Simulation summary

We ran r²SCAN on SrNi4P3 (space group P4/mmm) and found that its strontium 4d density of states at the Fermi energy per eV per strontium atom is 0.21, its nickel 3d density of states at the Fermi energy per eV per nickel atom is 0.69 and its phosphorus 3p density of states at the Fermi energy per eV per phosphorus atom is 0.46.